DFT results

- InGaZnO₄ in a low-density amorphous state at 5.53 g/cm³, O atom (bonded to 1 In, 1 Ga and 2 Zn; 2.92 Å from the defect) at an O vacancy (charge 0; the missing O was bonded to 1 In and 2 Ga; nearest metals Ga at 1.6 Å, In at 1.7 Å, Ga at 2.5 Å, Zn at 3.0 Å and Ga at 3.5 Å): HSE06 on r2SCAN geometries (remark: such values missed their lab check; a learned potential made the glass) electric quadrupole coupling constant C_Q of the O-17 nucleus 2.71 MHz